First-principles data

IrCaP (Pmc2<sub>1</sub>) by HSE03 => theoretical band gap 0.00 eV